Calculated properties

crystal; space group; system; theory; remark; result
substrate-free film of 6 cation layers cut parallel to (10-10) from a wurtzite-type GaN crystal (P63mc); -; uncovered surfaces, 2×1 periodic cell; r²SCAN+rVV10; not checked against measurements; "average metal–nitrogen bond distance for surface N bonded to 3 cations 1.86 Å; mean net Bader charge of surface N coordinated to 3 metal atoms -1.54 e; average metal–nitrogen bond distance for surface N bonded to 4 cations 1.94 Å; mean net Bader charge of surface N coordinated to 4 metal atoms -1.59 e"
4H-SiC; P63mc; Pd on Si's site, 4H polytype, charge +1, spin 1/2, on the hexagonal site of Si, about C3v symmetry, nucleus: C with 4 Si at 1.88 to 1.89 Å, 6.36 Å from the atom with the most spin, mean of 3 alike; HSE06; -; "isotropic ¹³C hyperfine coupling constant 7.82 MHz; dipolar ¹³C hyperfine coupling constant T (A∥ = a_iso + 2T) 1.30 MHz; ∫(ρ↑ − ρ↓) dV over the atom's Voronoi cell 0.013 electrons; l = 0 projected spin population in the atom's PAW sphere 0.001 electrons; integrated p spin density inside the atomic PAW sphere 0.006 electrons"
SiH3SiH2 on the Si-terminated IrSi(011) surface (axes b < a < c) with a precoverage of 5.1 F per nm²; -; surface cell area 1.57 nm²; rev-vdW-DF2; a bond is so stretched that an adsorbate may be little more than its pieces; "shortest Si–Ir bond length between adsorbate and surface 2.36 Å; shortest H–Ir bond length between adsorbate and surface 1.64 Å; longest Si-H bond length in the adsorbate 1.75 Å; d(Si–Si) in the adsorbate 2.34 Å"
the aqueous cleavage of the Si-N bond of SiF3-NHSi(CH3)3 (a cluster model of SiCN) by H3PO4; -; 3 further explicit waters, etchant at 1 mol/L, associative path; PBE0-D3(BJ)/SMD//B3LYP-D4; this method missed its lab check; "ΔG of the reactant complex vs. separated reactants (25 °C) 27.8 kJ mol⁻¹; ΔG(INT1, adduct) at 25 °C relative to separated reactants 13.7 kJ mol⁻¹; G_rel of the 2nd TS (H transfer, 25 °C, reference: reactants at infinite separation) 15.8 kJ mol⁻¹; ΔG(IM2) relative to isolated reactants (adduct, T = 25 °C) -13.7 kJ mol⁻¹; free energy of the Si–O bond-forming transition state TS3 relative to the isolated reactants at 25 °C 10.7 kJ mol⁻¹; ΔG(separated reactants → adduct IM3) at 25 °C -31.6 kJ mol⁻¹"